crystal; space group; case; functional; work function φ [eV]; lab value
orthorhombic LaCuGa₂ (101) surface; Cmmm; -; r2SCAN; 3.5; -
ZrCu4Ag; F-43m; (100) surface; r2SCAN; 4.5; -
α-MoSi₂ (001) surface; I4/mmm; -; r2SCAN+rVV10; 4.6; MoSi2 (I4/mmm): work function 4.5 eV (approximate mid-value of reported values)
La2Pt3Ge; R-3m; (20-25) surface; r2SCAN; 3.0; -